Computed values

MPB, on r2SCAN with the gap of HSE06 predicts that cubic double perovskite Sr2AlTaO6 has a minimum wavelength for anomalous GVD in a waveguide of 589 nm. MPB, on r2SCAN+rVV10 with the gap of G₀W₀@r2SCAN gives Zn4TeSe2S in No. 121 (gap: G0W0) a minimum wavelength for anomalous GVD in a waveguide of 708 nm. MPB, on r2SCAN+rVV10 with the gap of HSE06 predicts that ordered In0.5Al0.5Sb in No. 115 (remark: the shortest wavelength that was tried) has a minimum wavelength for anomalous GVD in a waveguide of 1088 nm. MPB, on r2SCAN with the gap of HSE06 gives Ba2La2O5 in P21/c a minimum wavelength for anomalous GVD in a waveguide of 598 nm. MPB, on r2SCAN gives Sr4ZrTi3O12 in No. 107 (gap: own) a minimum wavelength for anomalous GVD in a waveguide of 796 nm. MPB, on r2SCAN with the gap of G₀W₀@r2SCAN predicts that LaWBO6 in No. 4 (gap: G0W0) has a minimum wavelength for anomalous GVD in a waveguide of 557 nm. MPB, on r2SCAN with the gap of HSE06 predicts that Rb2Mg2Si2O7 in No. 162 has a minimum wavelength for anomalous GVD in a waveguide of 554 nm. MPB, on r2SCAN with the gap of HSE06 gives Ru2Si3 in Pbcn (remark: the shortest wavelength that was tried) a minimum wavelength for anomalous GVD in a waveguide of 1264 nm. MPB, on r2SCAN with the gap of HSE06 predicts that GaSbS3 in No. 36 (remark: the shortest wavelength that was tried) has a minimum wavelength for anomalous GVD in a waveguide of 969 nm. MPB, on r2SCAN gives Zn2Ge3O8 in No. 212 (gap: own) a minimum wavelength for anomalous GVD in a waveguide of 698 nm. MPB, on r2SCAN with the gap of HSE06 gives Ba3Sc4O9 in R-3 a minimum wavelength for anomalous GVD in a waveguide of 603 nm. MPB, on r2SCAN+rVV10 with the gap of HSE06 gives Pb3TiO5 in No. 129 a minimum wavelength for anomalous GVD in a waveguide of 730 nm.